r2SCAN+rVV10 gives the CuInTe2(001) [I-42d]/AgLaOS(001) [P4/nmm] interface a shortest interfacial contact distance of 2.66 angstrom.